Simulation summary

At the r2SCAN meta-GGA level, LaRu₂PN in Cmcm, no. 63 shows an unscreened intraband plasma energy of 3.69 eV, a minimum principal-axis bare plasma energy ħω_p,min of 3.00 eV, an energy of the lowest plasmon mode of 16.73 eV, a −ε_1/ε_2 at 633 nm of 0.09, a solar absorptance of an opaque sample of 42 % and a T_lum (film thickness 10 nm) of 25 %.

According to r2SCAN+U, LiAgUBr₆ in Pnn2, no. 34 has a U-projected spin moment magnitude from a calculation with spin-orbit coupling of 1.85 μ_B and a net spin magnetisation including spin-orbit coupling of 1.90 μB per formula unit.

According to r2SCAN meta-GGA, Sc₃CuAl₃Sn₂ in P-62m, no. 189 has a plasma frequency of 3.69 eV, a Fermi velocity v_F (rms) of 4.67 ×10⁵ m/s, a ρλ of 17.6 ×10⁻¹⁶ Ω m², a lowest plasma frequency ω_p of 3.26 eV, a largest intraband plasma frequency of 3.88 eV and a ρ_0λ along the best axis of 16.1 ×10⁻¹⁶ Ω m².

According to r2SCAN meta-GGA, Ba₃SnGe₂O₈ in P-3m1, no. 164 has an energy above the convex hull of 122 meV/atom, a cohesive energy of 5.18 eV/atom, a density ρ of 5.69 g/cm³ and a SOC-corrected formation energy of -2.335 eV/atom.

At the r2SCAN shifted to the HSE06 gap level, LiSr3TcO6 in R-3c shows a RI (long-wavelength limit) of 2.26, a high-frequency dielectric constant of 5.09, a long-wavelength birefringence of 0.405, a birefringence at 589 nm of 1.996, a direct absorption onset at α = 1 μm⁻¹ of 1.68 eV and a calculated optical absorption onset relative to E_g of 0.06 eV.

According to HSE06 hybrid DFT, NaCeSiS₄ in P2₁/m, no. 11 has a calculated minimum direct band gap of 3.54 eV.

At the r2SCAN+rVV10 level, UHIBr in R3m, no. 160 shows a net magnetic moment μ of 0.00 Bohr magnetons per atom.

According to r2SCAN meta-GGA, SrMgZnGa2 in I-4m2 has an electric field gradient V_zz at Sr of 3.46 ×10²¹ V/m², an asymmetry parameter η of the Sr EFG tensor of 0.00, a magnitude of the Sr quadrupole coupling constant of 25.5 MHz, a max. NQR freq. (Sr) of 4.25 MHz, an electric field gradient V_zz at Mg of -0.67 ×10²¹ V/m² and an asymmetry parameter η of the Mg EFG tensor of 0.00.

According to r2SCAN+rVV10, C9H15BN8 in P-1 has a mean atomic volume of 9.2 Å^3/atom.

According to r2SCAN+rVV10, CsTlAgCl₃ in P2₁/m, no. 11 has a centroid of the occupied Ag 4d PDOS (E_VBM = 0) of -1.95 eV, a Cl 3p electron count per atom (filled states) of 5.6 and a centroid of the occupied Cl 3p PDOS (E_VBM = 0) of -1.93 eV.

According to HSE06 hybrid DFT, EuMgF₄ in Cmcm, no. 63 has a calculated band-gap energy of 3.16 eV.

According to r2SCAN+rVV10, C₄H₈Br₂CdN₈ in P2₁/c, no. 14 has a C11 of 26.8 GPa, a C12 of 13.0 GPa, a C13 of 21.0 GPa, a C22 of 31.7 GPa, a C23 of 15.8 GPa and a C33 of 52.3 GPa.

At the r2SCAN meta-GGA level, Cu₂(SO₄)₃ in R-3, no. 148 shows an energy above the convex hull of 38 meV/atom, a cohesive energy of 4.09 eV/atom and a density ρ of 3.34 g/cm³.

At the r2SCAN meta-GGA level, CaSe₂O₅ in Pbca, no. 61 shows a modulus of rigidity of 25.1 GPa, a Young's modulus (Y) of 60.2 GPa, a Poisson's ratio of 0.20, a density ρ of 3.82 g/cm³, a bulk modulus (K) of 32.4 GPa and an A^U of 0.56.

At the r2SCAN meta-GGA level, Sc₄Rh₃Pd in P4/mmm, no. 123 shows a modulus of rigidity of 51.0 GPa, a Young's modulus (Y) of 137 GPa, a Poisson's ratio of 0.34, a density ρ of 7.32 g/cm³, a bulk modulus (K) of 142 GPa and an A^U of 0.29.

According to r2SCAN meta-GGA, CoNi₂PdN in P4/mmm, no. 123 has a N(E_F) of 0.82 per eV per atom.